According to r2SCAN meta-GGA, Ca4Al6WO16 (calcium aluminum tungsten oxide) (I-4) has a NN Al–O separation of 1.72 Å, a NN W–O separation of 1.78 Å and a NN Ca–O separation of 2.31 Å.
At the r2SCAN+rVV10 level, TlHg5Br11 (C2/m) shows a NN Hg–Br separation of 2.46 Å and a NN Tl–Br separation of 3.36 Å.
At the r2SCAN+rVV10 level, NaCuIrBr6 (P-31c) shows a N(EF) including spin-orbit coupling of 0.84 per eV per atom.
At the r2SCAN+U level, NaMnAsO7C (P2_1) shows a hull distance of 23 meV per atom and a volumetric mass density of 3.05 g/cm^3.
At the r2SCAN meta-GGA level, the Ru-Cu-Zn compound RuCu3Zn4 (P4/mmm) shows a N_4d(EF) of Ru in states/(eV·Ru atom) of 1.11, a N_3d(EF) of Cu in states/(eV·Cu atom) of 0.080 and a N_3d(EF) of Zn in states/(eV·Zn atom) of 0.014.
At the r2SCAN meta-GGA level, the La-Au-Al compound La2AuAl3 (P6_3/mmc) shows a La 5d electron count per atom (filled states) of 2.5, a La 5d-band center vs. EF (occupied states) of -2.06 eV, a La 4f electron count per atom (filled states) of 0.2, a La 4f-band center vs. EF (occupied states) of -1.39 eV, an Au 5d electron count per atom (filled states) of 9.5 and an Au 5d-band center vs. EF (occupied states) of -5.20 eV.
According to r2SCAN+rVV10 shifted to the HSE06 gap, SbOBr (C2/m) has a refractive index at 589 nm at 24° to the c axis of 2.09, a refractive index for 589 nm light polarised parallel to the b-axis of 2.53 and an index of refraction at 589 nm along a principal axis tilted 11° from a of 2.82.
According to r2SCAN meta-GGA, CuNi2S4 (copper nickel sulfide) (Cmmm) has a DOS(EF) of 0.27 per eV per atom.
According to r2SCAN meta-GGA, SnO2 (I4/m) has an elastic modulus c16 of -6.1 GPa.
At the r2SCAN+rVV10 level, Rb2CaH2Cl2 (I4/mmm) shows an enthalpy of formation of -1.54 eV/atom.
At the r2SCAN meta-GGA level, the Pd-Ga-Al compound Pd3Ga2Al8 (Cmmm) shows an elastic modulus c44 of 71.9 GPa, an elastic modulus c55 of 47.3 GPa and an elastic modulus c66 of 54.9 GPa.
At the r2SCAN meta-GGA level, YRuCuGe2 (yttrium ruthenium copper germanide) (I-4m2) shows an unsigned quadrupole coupling constant (QCC) of Ge of 32.4 MHz and a highest Ge NQR frequency of 5.28 MHz.
At the r2SCAN meta-GGA level, Sr2VN3 (C2/c) shows a volumetric mass density of 4.62 g/cm^3.
At the r2SCAN meta-GGA level, Zr5S8 (zirconium sulfide) (C2/m) shows a CIELAB lightness of 51, a redness (a*) of 3, a CIELAB yellow-blue coordinate b* of -16 and a chroma C* of 16.
At the r2SCAN+rVV10 level, Hg3SnSe2F6 (P-3m1) shows an average volume of mercury atoms by Bader partitioning of 27.5 Å3, an average volume of tin atoms by Bader partitioning of 9.3 Å3, an average volume of selenium atoms by Bader partitioning of 27.2 Å3 and an average volume of fluorine atoms by Bader partitioning of 15.2 Å3.
According to r2SCAN meta-GGA, CsB7O10(OH)2 (C2/c) has an avg. Bader charge (Cs) of 0.93 e, an avg. Bader charge (H) of 0.64 e, an avg. Bader charge (B) of 2.43 e and an avg. Bader charge (O) of -1.60 e.